First-principles data

CuAg3Bi2O6 (Pc) was studied in HSE06 (remark: doubtful: the cell and its end members may not have kept one structure), where its energy of mixing from Ag2BiO3 and Cu2BiO3 in the Pc structure equals -0.052 meV/atom. CuAgBiO$_{3}$ (Pc, no. 7) was studied in r²SCAN (remark: doubtful: the cell and its end members may not have kept one structure), where its energy of mixing from Ag2BiO3 and Cu2BiO3 in the Pc structure equals 24.03 meV/atom. Within SevenNet-0 (machine-learned potential), Cu$_{3}$AgBi$_{2}$O$_{6}$ (P2$_{1}$/c, no. 14) (remark: doubtful: the cell and its end members may not have kept one structure) is found to have an energy of mixing from Ag2BiO3 and Cu2BiO3 in the Pc structure of -2.985 meV/atom.